HfAs2 (P4/nmm) was studied in DFT-r2SCAN, where its total magnetic moment per atom equals 0.0 Bohr magnetons per atom.
KMnO2 (Cmcm) was studied in DFT-PBEsol, where its formation energy per atom equals -1.6 eV/atom.
Ti3VPt4Si4 (P-43m) was studied in DFT-r2SCAN, where its formation energy per atom equals -0.9 eV/atom.
V4Ge2C3 (P63/mmc) was studied in DFT-r2SCAN, where its total magnetic moment per atom equals 0.0 Bohr magnetons per atom.
Within r²SCAN+rVV10, (As4SeS2)(As4S3)2 (P-1) is found to have a bulk modulus of 11 GPa.
Within DFT-HSE06, In7Cu8AcO16 (C2/m) is found to have a cell volume per atom of 14 Å3/atom.
the BiK3S3(110) surface (P213) was studied in DFT-r2SCAN, where its E_vac − E_VBM equals 4.8 eV.
In18RuMoReO36 (P3) was studied in DFT-r2SCAN, where its cell volume per atom equals 12 Å3/atom.